[PBEsol] CoSnAl₂ (No. 63): electronic density of states near the Fermi level (within about 0.2 eV) = 0.430 states/eV per atom, Hill shear modulus = 53.21 GPa, Hill Young's modulus EH = 138.2 GPa, isotropic Poisson ratio (VRH) = 0.299, polycrystalline longitudinal sound velocity = 5.516 km/s, vt (polycrystal) = 2.956 km/s